{"formula": "lanthanum iron oxide", "sg": "P4mm", "xc": "r²SCAN+rVV10", "total magnetic moment per atom [μB per atom]": 0.00, "experiment": "LaFeO3 (orthorhombic perovskite, Pnma): saturation moment per atom = 0.0088 μB (single crystal, in a saturating field, weak ferromagnetic moment of canted antiferromagnet)"}
{"formula": "Yb4Sb2O", "sg": "I4/mmm", "xc": "DFT (PBEsol)", "atomic volume [Å³/atom]": 23.7}
{"formula": "Pb7S3SeTe3", "sg": "R3m", "case": "-4.5% (10-10) biaxial strain", "xc": "HSE06 hybrid DFT", "computed bandgap energy [eV]": 0.32}
{"formula": "GdCuOSe", "sg": "P4/nmm", "xc": "r2SCAN meta-GGA", "G_Hill [GPa]": 38.96, "VRH Young's modulus [GPa]": 102.0, "elastic stiffness c11 [GPa]": 185.1, "elastic stiffness c12 [GPa]": 51.88, "elastic stiffness c13 [GPa]": 58.88, "elastic stiffness c33 [GPa]": 112.3}
{"formula": "TaW4MoP6", "sg": "P3m1", "xc": "r²SCAN-L", "density of states N(E) averaged over approximately E_F ± 0.4 eV [states/eV per atom]": 0.762}
{"formula": "HP1-silicon(IV) sulfide", "case": "-2.4% strain applied along the [001] axis", "xc": "rev-vdW-DF2", "CBM effective mass [m_e]": 0.57}
{"formula": "Pb2ZnFeO6", "sg": "R3", "case": "+3% strain applied along the [0001] axis", "xc": "DFT (PBEsol)", "remark": "doubtful", "atomic volume [Å³/atom]": 12.6}
{"formula": "CrRhPtPd", "sg": "P4mm", "case": "-3% biaxial strain in the (100) plane", "xc": "HSE06 hybrid DFT", "computed bandgap energy [eV]": 0.00}
{"formula": "CaSnO3", "sg": "R-3", "case": "-1.5% biaxial strain in the (0001) plane", "xc": "TASK", "CBM effective mass [m_e]": 0.48}
{"formula": "Pd5Mn", "sg": "Amm2", "case": "+1.5% strain along the [100] axis, no transverse cell relaxation", "xc": "PBEsol+DMFT", "maximum dynamically screened moment of a d shell in the paramagnetic state [Bohr magnetons]": 4.157, "maximum instantaneous local moment of a d shell [Bohr magnetons]": 4.229}
{"formula": "Sn3CdS4", "sg": "P-43m", "xc": "PET-OMat-S (machine-learned potential)", "atomic volume [Å³/atom]": 32.7}
{"formula": "Ba2TiO4", "sg": "I4/mmm", "xc": "DD-RSH-CAM", "computed minimum direct band gap [eV]": 4.661}
{"formula": "Rh3PtCo4", "sg": "R3m", "xc": "DFT (PBEsol)", "total magnetic moment per atom [μB per atom]": 0.97}
{"formula": "VSc2PO8", "sg": "I-4m2", "case": "at 6 GPa", "xc": "HSE06 hybrid DFT", "relative volume change [%]": -3.377}
{"formula": "NbZrP2", "sg": "P-6m2", "case": "at 5 GPa", "xc": "MACE-MPA-0 (machine-learned potential)", "atomic volume [Å³/atom]": 16.3}
{"formula": "AlCuTi2", "sg": "P21/m", "case": "+2.4% strain along the [100] axis, no transverse cell relaxation", "xc": "PET-MAD-S 1.6 (machine-learned potential)", "E(ε) − E(0) [meV atom⁻¹]": 3.840, "axial stress under uniaxial loading (tensile positive) [GPa]": 3.305}